formula, space group, system, theory, result
Ti₇TaC₈, Fm-3m, -, r2SCAN, high-energy cut-off of the phonon spectrum 98 meV
ordered CaSe₀.₇₅S₀.₂₅, P2/c, temp. 300 K, r2SCAN+rVV10, "single-grain lattice thermal conductivity κl (a axis, 100 nm grain) 5.2 W m⁻¹ K⁻¹; intragranular κ_lat along the b axis (grain size 100 nm) 4.9 W m⁻¹ K⁻¹; lattice thermal conductivity κL of an individual 100 nm crystallite along the c axis 5.4 W m⁻¹ K⁻¹"
Cs₆K₃GaSb₄, P6₃/mmc, -, r2SCAN+rVV10, "u_rms,∥c(Cs, 298 K) 0.181 angstrom; root-mean-square displacement of cesium perpendicular to the c axis at 298 K 0.171 angstrom; u_rms,∥c(K, 298 K) 0.164 angstrom; root-mean-square displacement of potassium perpendicular to the c axis at 298 K 0.174 angstrom; u_rms,∥c(Ga, 298 K) 0.131 angstrom; root-mean-square displacement of gallium perpendicular to the c axis at 298 K 0.132 angstrom"
Zr₃Al₃C₅, P6₃/mmc, -, r2SCAN, percent expansion of the a axis for 1% volume expansion 0.31; axial strain εc (%) at a volume strain of 1% 0.38